Computed values

## CaBeH₄ (space group I4₁/amd, tetragonal)
DFT (r2SCAN) results
ρ: 1.36 g/cm³
energy of cohesion: 2.95 eV atom⁻¹

## TlAu₃S₂ (space group R3̄m, rhombohedral)
hybrid DFT (HSE06) results
theoretical energy gap: 1.05 eV